First-principles data

[GGA-PBEsol] Ge₂NiPd (010) (space group Pmn2₁, no. 31), film 11.2 angstroms in thickness: work function = 4.64 eV
[GGA-PBEsol] NbGe2 (space group I4/mmm), (001) surface, 4.2 Å film: work function = 4.40 eV